{"compound": "(10-10) BiNa3Sb2Sr3 surface", "space_group": "P-62m, #189", "system": "slab thickness = 14.2 Å", "method": "HSE06", "electron affinity χ [eV]": 2.19}
{"compound": "Te2Se", "system": "neutral Te vacancy (6-fold site) in a sheet, 48-atom cell", "method": "HSE06", "remark": "doubtful: the cells may differ in a second way, such as a distortion that only some of them made, so their differences needn't come from the stated change", "electron affinity χ [eV]": 4.64}
{"compound": "CsRbCaCl4 (cesium rubidium calcium chloride)", "space_group": "I4mm, #107", "system": "(100) facet, slab thickness = 8.0 Å", "method": "HSE06", "electron affinity χ [eV]": 1.21}
{"compound": "YInGaN3", "space_group": "P21", "system": "(100) surface, 10.6 Å film", "method": "LDA", "electron affinity χ [eV]": 4.75}
{"compound": "(10-10) sodium bismuthide surface", "space_group": "P-3c1, #165", "system": "slab thickness = 13.5 Å", "method": "HSE06", "electron affinity χ [eV]": 3.44}
{"compound": "(11-20) CScSeY surface", "space_group": "P6_3mc, #186", "system": "slab thickness = 5.4 Å", "method": "r2SCAN", "electron affinity χ [eV]": 3.23}
{"compound": "AsB2N", "space_group": "C2, #5", "system": "two-dimensional crystal, 2 monolayers", "method": "r²SCAN+rVV10", "electron affinity χ [eV]": 3.71}
{"compound": "SnSe3 (tin selenide)", "space_group": "P2_1/m, #11", "system": "(100) facet, slab thickness = 16.8 Å", "method": "rev-vdW-DF2", "electron affinity χ [eV]": 4.60}
{"compound": "(110) FMoO4Sc surface", "space_group": "C2/m, #12", "system": "slab thickness = 10.5 Å", "method": "HISS", "electron affinity χ [eV]": 4.58}
{"compound": "In2GaAlS6 (indium gallium aluminum sulfide)", "space_group": "C2/c, #15", "system": "(010) facet, slab thickness = 7.8 Å", "method": "HSE03", "electron affinity χ [eV]": 4.73}
{"compound": "(010) Ge5Si surface", "space_group": "P2_1/m, #11", "system": "6.0 Å film with H-terminated surfaces", "method": "LDA", "electron affinity χ [eV]": 3.50}
{"compound": "(010) ordered ZnSe0.5Te0.5 surface", "space_group": "Cm, #8", "system": "slab thickness = 8.3 Å", "method": "PBEsol", "electron affinity χ [eV]": 3.57}